Calculations on the loss of one H atom from adsorbed AlH(CH₃)F to the Al/Ir-terminated IrAl(110) surface, leaving Al(CH₃)F* and H* with rev-vdW-DF2 (remark: this method puts whole depositions too far uphill; a bond is so stretched that an adsorbate may be little more than its pieces) yield a reaction energy (each species adsorbed separately) of 0.06 eV.
Calculations on an O atom (bonded to 3 In; 3.87 Å from the defect) at an O vacancy (charge +2; the missing O was bonded to 1 In and 3 Zn; nearest metals Zn at 2.0 Å, Zn at 2.0 Å, Zn at 2.3 Å, In at 2.7 Å and In at 3.3 Å) in amorphous In-Zn oxide (In:Zn = 2:1) with r2SCAN (remark: not checked against measurements; a learned potential made the glass; without the cell's charged background, about 0.2 eV higher per unit of positive charge; with the core hole its sign may differ) yield an initial-state O 1s binding-energy shift (relative to its element's mean in the defect-free film) of -0.28 eV and an initial-state O 1s binding-energy shift (relative to the same atom without the defect) of 0.21 eV.
Calculations on the reaction N2* → 2 N* on Si/Ti-terminated C54-TiSi2(131) (axes a < b < c) with r2SCAN+rVV10//rev-vdW-DF2 (remark: the same calculation in rev-vdW-DF2 missed its lab check) yield an activation barrier from the adsorbed reactant of 0.65 eV and an energy of the transition state relative to the gas-phase reactant of -0.14 eV.
With PBE0-D3(BJ)//ωB97X-D3(BJ), we obtain for polar dissociation of [GaBr₃]2(g) into GaBr₃⁺ and GaBr₃⁻ by electron impact (remark: not checked against measurements) a thermochemical threshold energy at 0 K of 9.12 eV.
Calculations on polar orthorhombic (Pca21) Hf0.5Zr0.5O2 with Si on 6.25% of the cation sites ((111) film at -2% biaxial strain, one quasi-random Hf15Zr15Si2O64 cell, single domain, axis 1 the long one and 3 along the polarization as counted from fluorite) with r2SCAN (remark: not checked against measurements) yield an elastic constant C44 of 81 GPa, an elastic constant C55 of 28 GPa and an elastic constant C66 of 86 GPa.
Calculations on Ni in place of one Si atom 0.4 Å below the Sc-terminated ScSi(010) surface (axes c < a < b) with rev-vdW-DF2 (remark: this method missed its lab check on pure metals) yield a substitution energy (Ni taken from ferromagnetic solid Ni, Si returned to solid Si) of 0.67 eV.
With transition-state theory on optB88-vdW//r2SCAN+rVV10, we obtain for the reaction HfCp(NMe2)3 → Hf(C5H5)(NMe2)2* + NMe2* (HfCp(NMe2)3 = (cyclopentadienyl)tris(dimethylamido)hafnium) at a full inhibitor layer of butanoic acid (bound by nPrCOOH → C4H7O* + O* + ½ H2; 4.0 per nm²) on bare (110) face of tungsten (1.48 nm² cell, gas at 10 Pa) (remark: not checked against measurements; from a constrained structure, not a true saddle; the final products' energy is unknown; with estimated vibrations) a log10 of the net rate per site in s⁻¹, ignoring competing reactions (150 °C) of -32.1, a log10 of the net rate per site in s⁻¹, ignoring competing reactions (250 °C) of -27.2 and a log10 of the net rate per site in s⁻¹, ignoring competing reactions (350 °C) of -24.0.
With r2SCAN on HSE06 geometries, we obtain for Ga on As's site in zinc-blende GaAs (F-43m) (charge +1, spin 3/2, about Td symmetry, nucleus: As with 4 Ga at 2.45 Å, 6.95 Å from the atom with the most spin, mean of 12 alike) (remark: the ground state is unsure; the isotropic part lacks core polarization; in a test radical the isotropic part was over 25% off the all-electron value) an isotropic ⁷⁵As hyperfine coupling a of 0.60 MHz and an axial ⁷⁵As hyperfine coupling b (A∥ = a + 2b) of 0.50 MHz.
Calculations on a slab model of the orthorhombic Pca21 ZrO₂ (101) surface (free-standing, 8 cation layers) (polar axis c, at -1.5% biaxial strain, with 1 × (OH⁻ added on the positive face and H⁺ added on the negative face) per 36 Å² cell) with HSE06 on r2SCAN+rVV10 geometries (remark: not checked against measurements; sensitive to the arrangement of H; the k-mesh can miss a band edge) yield an electron affinity (from the bulk band edge, polarization's positive face) of 1.45 eV and an electron affinity (from the bulk band edge, polarization's negative face) of 1.43 eV.
Calculations on Y diffusion via vacancies in NiSi (No. 62) (on Ni's site, paired with a vacancy of Ni, axes b < a < c) with RPBE on r2SCAN geometries (remark: the same calculation in r2SCAN missed its lab check) yield an activation energy of diffusion at a fixed vacancy concentration of 0.51 eV.
With a mean-field microkinetic model on rev-vdW-DF2 (worse than guessing on published processes), we obtain for thermal ALD of Ru on Ru(0001) from RuCl4, then NH3 (doses: 10 Pa for 2 s then 100 Pa for 10 s, with 5 s purges) (remark: this model missed its lab check; by-products leave only because the model's crowding weakens their binding; unlimited, CVD-like growth from an endless supply of gas; the outcome rests on a by-product's vapour pressure, which is very unsure) a net Ru growth per cycle (400 °C) of 37 atoms/nm².
Calculations on the reaction [C2H2N3]H* + MoCl5 → [C2H2N3]MoCl4* + HCl at a full inhibitor layer of 1,2,4-triazole (bound by triazole + OH* → C2H2N3* + H2O; 2.7 per nm²) on amorphous Al₂O₃ with 7.2 OH/nm² (1.11 nm² cell, gas at 10 Pa) with transition-state theory on rev-vdW-DF2//r2SCAN+rVV10 (remark: not checked against measurements; one patch of a glass that a learned potential made; the slab has a lower form; with estimated vibrations) yield a log10 of the rate constant of the reaction from the adsorbed state in s⁻¹ (400 °C) of -7.7.
With PBE0-D3(BJ)//ωB97X-D3(BJ), we obtain for gaseous XeF2 (name: xenon difluoride) (remark: not checked against measurements) a vertical ionization energy of 12.23 eV, an adiabatic ionization energy of 12.20 eV, a vertical electron affinity of 0.64 eV, an adiabatic electron affinity of 2.69 eV and an anion vertical detachment energy of 4.15 eV.
Calculations on a surface O atom (bonded to H and 2 Zn; accepting an H bond from O; 0.2 Å above the adsorbate-free surface's top heavy atom; one of 2 alike) beside reacted InMe3 (split into C2H6In (on O) and CH3 (on Zn)) on hydroxylated wurtzite ZnO(0001) (5.6 bridging OH/nm²) (coverage 0.92 per nm²) with HSE06 ΔSCF on r2SCAN+rVV10 geometries (remark: its lab check passed, but had no case like this; the slab has an unscreened polarization field; the slab's own field lowers the top's lines by roughly 0.2 eV against the substrate's; other products may be lower) yield a core-level O 1s binding energy (from the vacuum level of the adsorbate-free surface, calibrated to one measured line) of 534.44 eV and a core-level O 1s binding-energy shift (relative to the substrate's own line) of 1.32 eV.
Calculations on polar orthorhombic (Pca21) ZrO2 with Nb on 12.5% of the cation sites and compensating vacancies on 3.12% of the cation sites (stress-free, one quasi-random Zr27Nb4O64 cell, uniform polarization reversal with the polar and spacer layers swapping roles) with r2SCAN (remark: the same calculation in r2SCAN+rVV10 missed its lab check; real films switch at far lower fields) yield an intrinsic coercive field from the path's steepest slope (forward) of 8.5 MV/cm and an intrinsic coercive field from the path's steepest slope (backward) of 5.9 MV/cm.
Calculations on one impact of a neutral 66 eV Ar atom on (0001) plane of graphite (incident along the normal, on a line that passes 0.70 Å from C at the top and 0.72 Å from C at the top, slab at 0 K, depths below the host's highest atom, negative above it) with r2SCAN molecular dynamics (remark: one trajectory, not a mean) yield a kinetic energy of the slab (at 23.8 fs) of 25.82 eV, a kinetic energy of the slab (at 31.4 fs) of 19.08 eV, a kinetic energy of the slab (at 135.1 fs) of 24.82 eV, a kinetic energy of the slab (at 305.7 fs) of 24.66 eV, a kinetic energy of the slab (at 476.9 fs) of 25.46 eV and a kinetic energy of the slab (at 681.1 fs) of 26.70 eV.
Calculations on an O atom (bonded to 2 In, 1 Ga and 1 Zn at 1.92 to 2.31 Å) in amorphous InGaZnO₄ with a low mass density of 5.53 g cm⁻³ (defect-free, quenched sample 2) with r2SCAN (remark: such values missed their lab check; a learned potential made the glass) yield a quadrupole coupling C_Q of ¹⁷O of 4.08 MHz and a field-gradient asymmetry η of 0.76.
With r2SCAN-D4//ωB97X-D3(BJ), we obtain for the gas-phase dissociative electron attachment e⁻ + Nb(vinyl)F4 → NbF4⁻ + C2H3 (remark: not checked against measurements) a thermochemical threshold energy at 0 K of 1.39 eV.
With PBEsol on r2SCAN geometries, we obtain for Te on N's site at the I1 stacking fault on (0001) in GaN (P63mc) (charge +1) (remark: not checked against measurements) a segregation energy (on the site nearest the fault plane, negative if bound, from the side of the polar fault on which the guest's energy is lower) of 0.018 eV and a segregation energy (on the lowest site near the fault, negative if bound, from the side of the polar fault on which the guest's energy is lower) of -0.035 eV.
With scalar-relativistic MP2, we obtain for the Li + O system (two neutral atoms in free space) (lowest electronic state found, relative to the separate atoms) (remark: not checked against measurements) an interaction energy (0.6 Å apart) of 40.28 eV, an interaction energy (0.7 Å apart) of 26.93 eV, an interaction energy (0.8 Å apart) of 16.88 eV, an interaction energy (0.9 Å apart) of 9.167 eV, an interaction energy (1 Å apart) of 4.022 eV and an interaction energy (1.1 Å apart) of 0.761 eV.
With r2SCAN+rVV10, we obtain for the Mo/o-Hf₀.₅Zr₀.₅O₂/Mo stack in short circuit ((001)-oriented Pca2_1 film, (110)-oriented metal) (8 cation planes thick, ordered alloy, bcc Mo strained to fit the film, abrupt single-domain model, polarization counted from cubic fluorite, with Ta in place of all the outermost cations and 1/2 O added for each outermost cation at its top interface, polarized away from the top interface) (remark: not checked against measurements) a shift of the top interface's electron barrier from the stoichiometric interface's of 0.40 eV.
With r2SCAN-D4//ωB97X-D3(BJ), we obtain for the gas-phase dissociative electron attachment e⁻ + CH3CHFCH3 → iPr⁻ + F (parent molecule: 2-fluoropropane) (remark: not checked against measurements) a thermochemical threshold energy at 0 K of 5.13 eV.
With HSE06 on r2SCAN geometries, we obtain for an O atom (bonded to 1 In and 3 Zn; 3.63 Å from the defect) at an O vacancy holding one H (charge +1; as H on metal; the missing O was bonded to 3 In; nearest metals In at 2.1 Å, In at 2.3 Å, In at 2.6 Å, In at 2.9 Å and In at 3.3 Å) in amorphous In-Ga-Zn-O (In:Ga:Zn = 5:1:6) (remark: such values missed their lab check; a learned potential made the glass) a quadrupole coupling C_Q of ¹⁷O of 1.48 MHz.
Calculations on the midpoint of the γ-line for 1/6[11-2] slip on (111) in a disordered fcc Ag₀.₈₃₃Zn₀.₁₆₇ solid solution (without segregation) with r2SCAN (remark: not checked against measurements) yield a generalized stacking fault energy of 88.8 mJ/m².